Calculated properties

Q: What does DFT (LDA) give for polar orthorhombic (Pca21) Hf0.5Zr0.5O2 with Te on 12.5% of the cation sites (stress-free, one quasi-random Hf14Zr14Te4O64 cell) (remark: not checked against measurements)?
A: The a-axis lattice constant is 5.249 Å, the lattice constant b is 5.028 Å and the c-axis lattice constant is 5.030 Å.